K4NaAt5 (R-3m), (11-20) surface, 10.0 Å film | DFT-PBEsol | CBM depth below vacuum: 2.47 eV
Ca3InN3(001) (Cmcm, #63), 10.0 Å film | hybrid DFT (HSE06) | CBM depth below vacuum: 2.86 eV